Simulation summary

Ag<sub>5</sub>Pb<sub>2</sub>O<sub>6</sub> [P-31m]
functional: PBEsol
density of electronic states g(E) within roughly 0.4 eV on either side of the Fermi level: 0.115 states/eV per atom

ZnRu<sub>15</sub>Si<sub>16</sub> [Fm-3m]
functional: HSE06
density of electronic states g(E) within roughly 0.4 eV on either side of the Fermi level: 0.162 states/eV per atom

Ti<sub>2</sub>CoCu<sub>3</sub>Al<sub>2</sub> [Pm], In<sub>Al</sub> defect (5-fold site), 25% In
functional: optB88-vdW
density of electronic states g(E) within roughly 0.4 eV on either side of the Fermi level: 0.721 states/eV per atom

IrCoGe<sub>4</sub> [P4/mmm], In<sub>Ir</sub> defect, 1 in 4
functional: HSE06
density of electronic states g(E) within roughly 0.4 eV on either side of the Fermi level: 0.271 states/eV per atom

ZrPt<sub>6</sub>Ag [P4/mmm], neutral v<sub>Pt</sub> defect (next to 4 Ag and 8 Pt), 32-atom cell
functional: MS2
density of electronic states g(E) within roughly 0.4 eV on either side of the Fermi level: 0.773 states/eV per atom

Co<sub>8</sub>Pt [I4/mmm], neutral H<sub>i</sub> defect, 27-atom cell
functional: HSE06
remark: doubtful: the cells may be in different spin or electronic states, so their differences needn't come from the stated change
density of electronic states g(E) within roughly 0.4 eV on either side of the Fermi level: 0.280 states/eV per atom
spin polarization near E<sub>F</sub>: -43.30 %
net spin magnetisation per cell: 47.38 μB
largest on-site spin moment: 2.137 μB

PtPb<sub>3</sub>Bi [P4<sub>2</sub>/mnm]
functional: SCAN+rVV10
density of electronic states g(E) within roughly 0.4 eV on either side of the Fermi level: 0.418 states/eV per atom

Sc4IrCo2 [R-3m], neutral Co vacancy, 28-atom cell
functional: HSE06
density of electronic states g(E) within roughly 0.4 eV on either side of the Fermi level: 0.471 states/eV per atom

Cu3Au-type VIr<sub>3</sub>
functional: AM05
density of electronic states g(E) within roughly 0.4 eV on either side of the Fermi level: 0.692 states/eV per atom

W3RhB3 [Cmcm], neutral B interstitial, 42-atom cell
functional: HISS
density of electronic states g(E) within roughly 0.4 eV on either side of the Fermi level: 0.273 states/eV per atom

Pt<sub>12</sub>Pd<sub>3</sub>Ga [P4/mmm]
functional: vdW-DF2
density of electronic states g(E) within roughly 0.4 eV on either side of the Fermi level: 1.258 states/eV per atom

BaYCuNiO<sub>5</sub> [P4mm]
functional: N12
density of electronic states g(E) within roughly 0.4 eV on either side of the Fermi level: 0.394 states/eV per atom